Computed values

Within r2SCAN, TiNbCu2Si4 in P4mm (remark: metallic, and in good metals electrons carry most of the heat) is found to have a κ_el at 300 K from the Wiedemann–Franz relation of 38 W/m-K, a K/μ of 1.40, a v_l of 7.33 km/s, a transverse wave speed c_T of 4.43 km/s, an average elastic wave velocity v_m of 4.90 km/s, a characteristic Debye temperature Θ of 608 K and a minimum lattice thermal conductivity of 1.6 W/m-K.
orthorhombic Pr2 Pt3 Si5 in Ibam, orthorhombic was studied in r2SCAN (remark: metallic, and in good metals electrons carry most of the heat), where its κ_el at 300 K from the Wiedemann–Franz relation equals 20 W/m-K, its K/μ equals 2.02, its v_l equals 5.10 km/s, its transverse wave speed c_T equals 2.78 km/s, its average elastic wave velocity v_m equals 3.10 km/s, its characteristic Debye temperature Θ equals 354 K and its minimum lattice thermal conductivity equals 0.87 W/m-K.
orthorhombic Cu2 Pt1 Sc1 in Pmmn, orthorhombic was studied in r2SCAN (remark: metallic, and in good metals electrons carry most of the heat), where its κ_el at 300 K from the Wiedemann–Franz relation equals 45 W/m-K, its K/μ equals 3.27, its v_l equals 4.38 km/s, its transverse wave speed c_T equals 2.04 km/s, its average elastic wave velocity v_m equals 2.30 km/s, its characteristic Debye temperature Θ equals 280 K and its minimum lattice thermal conductivity equals 0.79 W/m-K.
Within r2SCAN, Mg2Cu in Fddd (remark: metallic, and in good metals electrons carry most of the heat) is found to have a κ_el at 300 K from the Wiedemann–Franz relation of 110 W/m-K, a K/μ of 1.89, a v_l of 5.48 km/s, a transverse wave speed c_T of 3.05 km/s, an average elastic wave velocity v_m of 3.40 km/s, a characteristic Debye temperature Θ of 388 K and a minimum lattice thermal conductivity of 0.95 W/m-K.
Zr5CN4 in R-3m was studied in r2SCAN (remark: metallic, and in good metals electrons carry most of the heat), where its κ_el at 300 K from the Wiedemann–Franz relation equals 42 W/m-K, its K/μ equals 1.56, its v_l equals 8.17 km/s, its transverse wave speed c_T equals 4.80 km/s, its average elastic wave velocity v_m equals 5.32 km/s, its characteristic Debye temperature Θ equals 686 K and its minimum lattice thermal conductivity equals 1.9 W/m-K.
Within r2SCAN, rhombohedral Pt3 Sc4 in R-3m, rhombohedral (remark: metallic, and in good metals electrons carry most of the heat) is found to have a κ_el at 300 K from the Wiedemann–Franz relation of 25 W/m-K, a K/μ of 2.43, a v_l of 4.50 km/s, a transverse wave speed c_T of 2.32 km/s, an average elastic wave velocity v_m of 2.60 km/s, a characteristic Debye temperature Θ of 287 K and a minimum lattice thermal conductivity of 0.70 W/m-K.
tetragonal Mg1 Rh1 Zr1 in P4/nmm, tetragonal was studied in r2SCAN (remark: metallic, and in good metals electrons carry most of the heat), where its κ_el at 300 K from the Wiedemann–Franz relation equals 30 W/m-K, its K/μ equals 1.66, its v_l equals 4.96 km/s, its transverse wave speed c_T equals 2.87 km/s, its average elastic wave velocity v_m equals 3.18 km/s, its characteristic Debye temperature Θ equals 360 K and its minimum lattice thermal conductivity equals 0.86 W/m-K.
Experimentally, Ni2TiAl (Fm-3m) has a Debye temperature of 411 K (Heusler). Within r2SCAN, Ni2TiAl in Fm-3m (remark: metallic, and in good metals electrons carry most of the heat) is found to have a κ_el at 300 K from the Wiedemann–Franz relation of 17 W/m-K, a K/μ of 2.54, a v_l of 6.58 km/s, a transverse wave speed c_T of 3.34 km/s, an average elastic wave velocity v_m of 3.75 km/s, a characteristic Debye temperature Θ of 481 K and a minimum lattice thermal conductivity of 1.4 W/m-K.
Within r2SCAN, tetragonal Au1 In4 Pd1 in P4/mmm, tetragonal (remark: metallic, and in good metals electrons carry most of the heat) is found to have a κ_el at 300 K from the Wiedemann–Franz relation of 110 W/m-K, a K/μ of 3.00, a v_l of 3.55 km/s, a transverse wave speed c_T of 1.70 km/s, an average elastic wave velocity v_m of 1.92 km/s, a characteristic Debye temperature Θ of 202 K and a minimum lattice thermal conductivity of 0.48 W/m-K.
hexagonal Au6 La2 Si3 in P-62m, hexagonal was studied in r2SCAN (remark: metallic, and in good metals electrons carry most of the heat), where its electronic contribution to the thermal conductivity (WF law, PBEsol with SOC, 300 K) equals 12 W/m-K, its K/μ equals 3.53, its v_l equals 3.57 km/s, its transverse wave speed c_T equals 1.62 km/s, its average elastic wave velocity v_m equals 1.83 km/s, its characteristic Debye temperature Θ equals 198 K and its minimum lattice thermal conductivity equals 0.51 W/m-K.
Within r2SCAN, NiAgZn2 in P4/mmm (remark: metallic, and in good metals electrons carry most of the heat) is found to have a κ_el at 300 K from the Wiedemann–Franz relation of 91 W/m-K, a K/μ of 3.22, a v_l of 4.46 km/s, a transverse wave speed c_T of 2.09 km/s, an average elastic wave velocity v_m of 2.35 km/s, a characteristic Debye temperature Θ of 294 K and a minimum lattice thermal conductivity of 0.84 W/m-K.
Within r2SCAN, hexagonal Ga1 Hf1 Pd1 in P-62c, hexagonal (remark: metallic, and in good metals electrons carry most of the heat) is found to have a κ_el at 300 K from the Wiedemann–Franz relation of 3.4 W/m-K, a K/μ of 2.17, a v_l of 4.71 km/s, a transverse wave speed c_T of 2.52 km/s, an average elastic wave velocity v_m of 2.81 km/s, a characteristic Debye temperature Θ of 325 K and a minimum lattice thermal conductivity of 0.82 W/m-K.
Within r2SCAN, monoclinic S1 Sc6 Se2 in P2_1/c, monoclinic (remark: metallic, and in good metals electrons carry most of the heat) is found to have a κ_el at 300 K from the Wiedemann–Franz relation of 4.8 W/m-K, a K/μ of 1.78, a v_l of 5.71 km/s, a transverse wave speed c_T of 3.24 km/s, an average elastic wave velocity v_m of 3.60 km/s, a characteristic Debye temperature Θ of 389 K and a minimum lattice thermal conductivity of 0.89 W/m-K.
Within r2SCAN, β1-NiZn (remark: metallic, and in good metals electrons carry most of the heat) is found to have a κ_el at 300 K from the Wiedemann–Franz relation of 190 W/m-K, a K/μ of 2.43, a v_l of 5.45 km/s, a transverse wave speed c_T of 2.81 km/s, an average elastic wave velocity v_m of 3.15 km/s, a characteristic Debye temperature Θ of 414 K and a minimum lattice thermal conductivity of 1.2 W/m-K.
tetragonal Al1 Hf1 Pt5 in P4/mmm, tetragonal was studied in r2SCAN (remark: metallic, and in good metals electrons carry most of the heat), where its κ_el at 300 K from the Wiedemann–Franz relation equals 82 W/m-K, its K/μ equals 2.25, its v_l equals 4.45 km/s, its transverse wave speed c_T equals 2.35 km/s, its average elastic wave velocity v_m equals 2.62 km/s, its characteristic Debye temperature Θ equals 309 K and its minimum lattice thermal conductivity equals 0.80 W/m-K.
Within r2SCAN, orthorhombic S1 Ti2 in Pnnm, orthorhombic (remark: metallic, and in good metals electrons carry most of the heat) is found to have a Wiedemann–Franz estimate of the electron thermal conductivity in PBEsol at 300 K of 8.7 W/m-K, a K/μ of 1.70, a v_l of 7.60 km/s, a transverse wave speed c_T of 4.36 km/s, an average elastic wave velocity v_m of 4.84 km/s, a characteristic Debye temperature Θ of 590 K and a minimum lattice thermal conductivity of 1.5 W/m-K.